{"formula": "InAl3As4", "sg": "No. 215", "case": "Cr at the In position (Cr_In), alloy with ordered site occupancies", "xc": "DFT-HSE06", "remark": "this method missed its lab check", "most positive stable charge state [e]": 1}
{"formula": "Al8SbAs7", "sg": "F-43m", "case": "Si on Sb's site, an ordered alloy", "xc": "DD-RSH-CAM", "remark": "a further charge may be stable; this method missed its lab check", "most positive stable charge state [e]": 0.00, "q_min (lowest stable charge state) [e]": -1}